Calculations on C on the Y site in rhombohedral YOF (R-3m) with r2SCAN meta-GGA yield a shortest C–O bond length, q = -4 of 1.34 Å, an off-centre displacement of the C atom at charge -4 of 1.99 Å, a shortest C–O bond length, q = -5 of 1.61 Å and an off-centre displacement of the C atom at charge -5 of 2.28 Å.
Calculations on C on the Sn site in inverse spinel SnZn2O4 (P4_122) with r2SCAN meta-GGA (remark: this charge state isn't settled) yield a shortest C–O bond length, q = +4 of 1.28 Å, an off-centre displacement of the C atom at charge +4 of 1.30 Å, a shortest C–O bond length, q = +2 of 1.28 Å, an off-centre displacement of the C atom at charge +2 of 1.14 Å, a shortest C–O bond length, q = +1 of 1.28 Å and an off-centre displacement of the C atom at charge +1 of 1.18 Å.
With r2SCAN meta-GGA, we obtain for interstitial C in antiferroelectric ZrPbO3 a shortest C–O bond length, q = +4 of 1.29 Å and a shortest C–O bond length, q = -2 of 1.47 Å.